{"formula": "As4Se3", "sg": "R-3m, #166", "case": "-0.75% uniaxial strain along [1-100]", "xc": "r2SCAN+D3(BJ)", "unit cell dimension a [Å]": 3.728, "cell length c [Å]": 39.62, "mass density [g/cm³]": 5.581, "mean NN distance [Å]": 2.602, "minimum first-shell distance around As [Å]": 2.519, "maximum first-shell bond length around arsenic [Å]": 2.777}
{"formula": "ZrIr2Zn", "sg": "P4/mmm, #123", "case": "-1.5% biaxial strain in the (110) plane", "xc": "r2SCAN", "unit cell dimension a [Å]": 4.166, "cell length c [Å]": 3.511, "mass density [g/cm³]": 14.74, "mean NN distance [Å]": 2.724, "minimum first-shell distance around Zr [Å]": 2.724, "maximum first-shell bond length around zirconium [Å]": 2.986}
{"formula": "Hf3Nb5Ru4", "sg": "I4/mmm", "xc": "r2SCAN", "unit cell dimension a [Å]": 4.507, "cell length c [Å]": 20.43, "mass density [g/cm³]": 11.24, "mean NN distance [Å]": 2.792, "minimum first-shell distance around Nb [Å]": 2.754, "maximum first-shell bond length around niobium [Å]": 3.201}
{"formula": "K2Na2MgZn3P4", "sg": "Fmm2", "xc": "r2SCAN", "unit cell dimension a [Å]": 8.291, "unit cell dimension b [Å]": 8.328, "cell length c [Å]": 15.04, "mass density [g/cm³]": 2.997, "mean NN distance [Å]": 2.698, "mean interatomic distance between potassium and its 13 nearest neighbouring atoms [Å]": 3.477}
{"formula": "Sn7Se5Te2", "sg": "R-3m", "xc": "r2SCAN", "unit cell dimension a [Å]": 4.330, "cell length c [Å]": 73.92, "mass density [g/cm³]": 6.148, "mean NN distance [Å]": 3.045, "minimum first-shell distance around Sn [Å]": 3.011, "maximum first-shell bond length around tin [Å]": 3.153}
{"formula": "La3PbO2", "sg": "Fmmm, #69", "xc": "r2SCAN", "unit cell dimension a [Å]": 6.844, "unit cell dimension b [Å]": 6.843, "cell length c [Å]": 12.27, "mass density [g/cm³]": 7.582, "mean NN distance [Å]": 2.611, "mean interatomic distance between lead and its 22 nearest neighbouring atoms [Å]": 3.903}
{"formula": "V3Mo5", "sg": "P4/mmm, #123", "case": "at 16 GPa", "xc": "r2SCAN", "unit cell dimension a [Å]": 3.024, "cell length c [Å]": 12.09, "mass density [g/cm³]": 9.503, "mean NN distance [Å]": 2.611, "minimum first-shell distance around Mo [Å]": 2.604, "maximum first-shell bond length around molybdenum [Å]": 2.639}
{"formula": "Ba3P2O2S6", "sg": "P-3m1", "xc": "r2SCAN", "unit cell dimension a [Å]": 6.887, "cell length c [Å]": 7.838, "mass density [g/cm³]": 3.602, "mean NN distance [Å]": 2.059}
{"formula": "ScInN2", "sg": "R-3m, #166", "case": "at 5 GPa", "xc": "r2SCAN", "unit cell dimension a [Å]": 3.241, "cell length c [Å]": 15.55, "mass density [g/cm³]": 6.613, "mean NN distance [Å]": 2.260, "minimum first-shell distance around In [Å]": 2.309, "maximum first-shell bond length around indium [Å]": 2.309}
{"formula": "GeSi2C3", "sg": "Cm, #8", "case": "-1% biaxial strain in the (001) plane", "xc": "PBEsol", "unit cell dimension a [Å]": 10.33, "unit cell dimension b [Å]": 3.098, "cell length c [Å]": 4.590, "mass density [g/cm³]": 4.119, "mean NN distance [Å]": 1.751, "minimum first-shell distance around Si [Å]": 1.894}
{"formula": "Ge3Pb3C2", "sg": "Cm", "xc": "r2SCAN", "remark": "doubtful: two programs disagree under PBEsol", "unit cell dimension a [Å]": 11.91}
{"formula": "CsKPdCl4", "sg": "Pmmm, #47", "xc": "r2SCAN", "unit cell dimension a [Å]": 4.302, "unit cell dimension b [Å]": 7.043, "cell length c [Å]": 7.721, "mass density [g/cm³]": 2.983, "mean NN distance [Å]": 2.629, "minimum first-shell distance around Pd [Å]": 2.321}
{"formula": "LaY2NC2", "sg": "P-3m1, #164", "case": "+2% biaxial strain in the (0001) plane", "xc": "r2SCAN", "unit cell dimension a [Å]": 3.681, "cell length c [Å]": 8.982, "mass density [g/cm³]": 5.589, "mean NN distance [Å]": 2.574, "minimum first-shell distance around Y [Å]": 2.525, "maximum first-shell bond length around yttrium [Å]": 2.591}
{"formula": "barium monoferrite (BaFe2S4)", "xc": "HSE06", "unit cell dimension a [Å]": 7.809, "cell length c [Å]": 5.543, "mass density [g/cm³]": 3.706, "mean NN distance [Å]": 2.394, "expt.": "a = 7.678, c = 5.292 Å (β)"}
{"formula": "Hf2SnSSe5", "sg": "Cm, #8", "case": "+2% uniaxial strain along [010]", "xc": "r2SCAN+D3(BJ)", "unit cell dimension a [Å]": 6.505, "unit cell dimension b [Å]": 11.48, "cell length c [Å]": 6.205, "mass density [g/cm³]": 6.469, "mean NN distance [Å]": 2.626, "minimum first-shell distance around Hf [Å]": 2.531}
{"formula": "MgCd2S3", "sg": "P3m1, #156", "xc": "HSE06", "unit cell dimension a [Å]": 4.124, "cell length c [Å]": 20.01, "mass density [g/cm³]": 3.891, "mean NN distance [Å]": 2.503}
{"formula": "Sr2CoZnO2Se2", "sg": "P3m1, #156", "xc": "HSE06", "remark": "not the ground state", "unit cell dimension a [Å]": 4.028, "cell length c [Å]": 11.79, "mass density [g/cm³]": 4.909, "mean NN distance [Å]": 2.171, "minimum first-shell distance around Se [Å]": 2.491, "maximum first-shell bond length around selenium [Å]": 2.516}
{"formula": "RuPSe", "sg": "P21/c, #14", "case": "at 6 GPa", "xc": "r2SCAN", "unit cell dimension a [Å]": 5.866, "unit cell dimension b [Å]": 5.891, "cell length c [Å]": 5.952, "mass density [g/cm³]": 7.361, "mean NN distance [Å]": 2.363, "minimum first-shell distance around Se [Å]": 2.363, "expt.": "RuPSe (arsenopyrite type, P21/c) at ambient pressure: density 7.14 g/cm³ (298 K, X-ray density)"}
{"formula": "Hf2NbMo3", "sg": "R-3m, #166", "xc": "r2SCAN", "unit cell dimension a [Å]": 5.351, "cell length c [Å]": 13.32, "mass density [g/cm³]": 11.12, "mean NN distance [Å]": 2.836}
{"formula": "GeO2", "sg": "I-42d, #122", "xc": "r2SCAN", "remark": "doubtful: two programs disagree under PBEsol", "unit cell dimension a [Å]": 5.054}
{"formula": "Al4SiC4", "sg": "P63mc", "case": "-1.5% biaxial strain in the (0001) plane", "xc": "HSE06", "unit cell dimension a [Å]": 3.221, "cell length c [Å]": 21.76, "mass density [g/cm³]": 3.126, "mean NN distance [Å]": 1.925, "minimum first-shell distance around C [Å]": 1.860, "maximum first-shell bond length around carbon [Å]": 2.120, "expt.": "unstrained Al4SiC4 (hexagonal, P63mc): density 3.03 g/cm³; unstrained Al4SiC4 (hexagonal, P63mc): a = 3.281, c = 21.67 Å (XRD)"}
{"formula": "YInSe3", "sg": "R3c, #161", "xc": "r2SCAN", "unit cell dimension a [Å]": 7.091, "cell length c [Å]": 18.96, "mass density [g/cm³]": 5.319, "mean NN distance [Å]": 2.725, "mean interatomic distance between selenium and its 4 nearest neighbouring atoms [Å]": 2.828}
{"formula": "Fe2CoSi", "sg": "C2/m, #12", "xc": "r2SCAN", "unit cell dimension a [Å]": 4.909, "unit cell dimension b [Å]": 4.909, "cell length c [Å]": 3.720, "mass density [g/cm³]": 7.363, "mean NN distance [Å]": 2.454, "mean interatomic distance between silicon and its 12 nearest neighbouring atoms [Å]": 2.514}
{"formula": "NbO2", "sg": "Cm, #8", "xc": "r2SCAN+D3(BJ)", "unit cell dimension a [Å]": 5.173, "unit cell dimension b [Å]": 2.931, "cell length c [Å]": 5.149, "mass density [g/cm³]": 5.635, "mean NN distance [Å]": 2.012, "mean interatomic distance between oxygen and its 4 nearest neighbouring atoms [Å]": 2.138, "expt.": "NbO2 (I41/a): density 5.9 g/cm³ (single crystal, 293 K)"}
{"formula": "Pt3RhCu2Al6", "sg": "I4mm, #107", "case": "+1% biaxial strain in the (001) plane", "xc": "r2SCAN", "unit cell dimension a [Å]": 4.378, "cell length c [Å]": 17.38, "mass density [g/cm³]": 9.744, "mean NN distance [Å]": 2.602, "minimum first-shell distance around Rh [Å]": 2.609, "maximum first-shell bond length around rhodium [Å]": 3.096}
{"formula": "MgCN2", "sg": "P63/mmc, #194", "case": "at 4.5 GPa", "xc": "r2SCAN", "unit cell dimension a [Å]": 3.194, "cell length c [Å]": 9.380, "mass density [g/cm³]": 2.578, "mean NN distance [Å]": 1.456, "minimum first-shell distance around N [Å]": 1.222, "maximum first-shell bond length around nitrogen [Å]": 1.222}
{"formula": "NaLiCdO2", "sg": "P3m1, #156", "case": "+3% biaxial strain in the (11-20) plane", "xc": "r2SCAN", "unit cell dimension a [Å]": 3.442, "cell length c [Å]": 6.421, "mass density [g/cm³]": 4.509, "mean NN distance [Å]": 2.152, "minimum first-shell distance around O [Å]": 1.954, "maximum first-shell bond length around oxygen [Å]": 2.468}
{"formula": "Sn2GeS3", "sg": "Cm, #8", "xc": "PBEsol", "unit cell dimension a [Å]": 6.938, "unit cell dimension b [Å]": 3.955, "cell length c [Å]": 9.733, "mass density [g/cm³]": 5.052, "mean NN distance [Å]": 2.674, "mean interatomic distance between sulfur and its 6 nearest neighbouring atoms [Å]": 2.818}
{"formula": "Ba2HFI2", "sg": "P-4m2, #115", "case": "-0.8% uniaxial strain along [110]", "xc": "r2SCAN", "unit cell dimension a [Å]": 4.690, "cell length c [Å]": 7.949, "mass density [g/cm³]": 5.208, "mean NN distance [Å]": 2.994, "minimum first-shell distance around F [Å]": 2.701, "maximum first-shell bond length around fluorine [Å]": 2.701}
{"formula": "Hf4AuN2S", "sg": "P-6m2", "xc": "r2SCAN", "unit cell dimension a [Å]": 3.288, "cell length c [Å]": 12.86, "mass density [g/cm³]": 13.38, "mean NN distance [Å]": 2.379}
{"formula": "Mo2TiTe6", "sg": "R-3, #148", "xc": "r2SCAN+rVV10", "unit cell dimension a [Å]": 6.227, "cell length c [Å]": 21.12, "mass density [g/cm³]": 7.061, "mean NN distance [Å]": 2.733, "mean interatomic distance between molybdenum and its 6 nearest neighbouring atoms [Å]": 2.745}
{"formula": "GaAlB2N4", "sg": "Amm2", "case": "-0.8% biaxial strain in the (001) plane", "xc": "r2SCAN", "unit cell dimension a [Å]": 2.790, "unit cell dimension b [Å]": 5.576, "cell length c [Å]": 8.389, "mass density [g/cm³]": 4.437, "mean NN distance [Å]": 1.689, "minimum first-shell distance around Al [Å]": 1.842}